DFT results

Crystal	Space group	System	Theory	Remark	Result
BiIn	F-43m	Pb atom occupying an In lattice site, 1 out of 16	RPBE	-	density of states within about 0.4 eV of the Fermi level 0.145 states/eV per atom
ordered Ga0.4Al0.6	C2/m	Sn atom occupying a Ga lattice site, 1 out of 16	PBE+D3	-	density of states within about 0.4 eV of the Fermi level 0.381 states/eV per atom
Mn2Zr Laves phase	-	-	PBEsol	-	density of states within about 0.4 eV of the Fermi level 1.304 states/eV per atom; spin polarisation near the Fermi level 11.18 %; largest spin moment on one atom 0.861 μB
eta2-AlCu	C2/m	Ag substituting for Cu (site 3 of 3), 1 in 15	r2SCAN	-	density of states within about 0.4 eV of the Fermi level 0.184 states/eV per atom
FeS	-	Li atom occupying a Fe lattice site in a sheet, x_Li = 25%	PBE	doubtful	density of states within about 0.4 eV of the Fermi level 0.576 states/eV per atom; spin polarisation near the Fermi level -7.64 %; net spin moment of the cell 2.372 μB; largest spin moment on one atom 1.330 μB
ordered Nb0.5Ta0.5MoS4	P-6m2	neutral interstitial H, calculated in a cell of 36 atoms	PW91	-	density of states within about 0.4 eV of the Fermi level 0.285 states/eV per atom
AlTi4C2Sb	P-6m2	Ge atom occupying an Al lattice site, 1 out of 4	PBE	-	density of states within about 0.4 eV of the Fermi level 0.499 states/eV per atom
Sn2TiS3Se3	P3m1	-	r2SCAN	-	density of states within about 0.4 eV of the Fermi level 0.102 states/eV per atom
rock-salt ScAs	-	-	LAK	-	density of states within about 0.4 eV of the Fermi level 0.097 states/eV per atom
NbSi7C8	P3m1	Ga atom occupying a Si lattice site (site 6 of 7), x_Ga = 14.3%	GFN1-xTB (tight binding)	-	density of states within about 0.4 eV of the Fermi level 0.292 states/eV per atom
ordered Hf0.5Zr0.5Se0.5Te1.5	P3m1	Br atom occupying a Te lattice site (site 2 of 6), 1 out of 18	LDA	-	density of states within about 0.4 eV of the Fermi level 0.318 states/eV per atom
NiCo3Si8	Fmmm	-	r2SCAN+rVV10	-	density of states within about 0.4 eV of the Fermi level 0.250 states/eV per atom
ordered Si1.5Ge0.5C	Pm	-	PBE	-	density of states within about 0.4 eV of the Fermi level 0.130 states/eV per atom
Al3NiRu2	Cmmm	Fe atom occupying a Ru lattice site, x_Fe = 25%	PBEsol	doubtful	density of states within about 0.4 eV of the Fermi level 0.412 states/eV per atom
Ru3WO8	Pmmm	-	r2SCAN	-	density of states within about 0.4 eV of the Fermi level 0.659 states/eV per atom
Pt3NiSi4	I4mm	neutral Pt-site vacancy (10-fold site), calculated in a cell of 32 atoms	r2SCAN	-	density of states within about 0.4 eV of the Fermi level 0.277 states/eV per atom
Zr5Ge3	P6_3/mcm	-	PW91	-	density of states within about 0.4 eV of the Fermi level 0.507 states/eV per atom
Nb3CN2	P-6m2	neutral N-site vacancy, calculated in a cell of 24 atoms	LDA	-	density of states within about 0.4 eV of the Fermi level 0.384 states/eV per atom
TlLi3Te3	Pm-3m	Hg atom occupying a Tl lattice site, 1 out of 4	revPBE+D3(BJ)	doubtful: the average over energy may be far from the value at the Fermi level itself, and can even change the other way	density of states within about 0.4 eV of the Fermi level 0.381 states/eV per atom
CrVB4	Immm	-	LAK	-	density of states within about 0.4 eV of the Fermi level 0.421 states/eV per atom
Ge3C	R3m	neutral C-site vacancy, calculated in a cell of 28 atoms	PBEsol	-	density of states within about 0.4 eV of the Fermi level 0.192 states/eV per atom
NiMoTi2	Fm-3m	neutral Ni-site vacancy, calculated in a cell of 32 atoms	PBEsol	-	density of states within about 0.4 eV of the Fermi level 0.691 states/eV per atom
TiNbSiGe	Pmmm	-	optB88-vdW	-	density of states within about 0.4 eV of the Fermi level 0.528 states/eV per atom
ordered In0.8Ga0.2Sb	Cm	Cd atom occupying an In lattice site (site 3 of 4), 1 out of 12	PBEsol	doubtful	density of states within about 0.4 eV of the Fermi level 0.139 states/eV per atom